Calculated properties

stillwellite-type barium borophosphate, (11-20)-oriented surface, terminated by 2 O, with 2 O, Ba2P2, 2 O, B, O, 2 O and 2 O beneath, from the bulk band edges | DFT-r2SCAN | electron affinity: 0.75 eV
GaxFe1−xAs (x = 0.75) (F-43m, No. 216), randomly mixed alloy | DFT-r2SCAN | mean nearest neighbour distances (Ga–As): 2.45 Å | mean nearest neighbour distances (Fe–As): 2.42 Å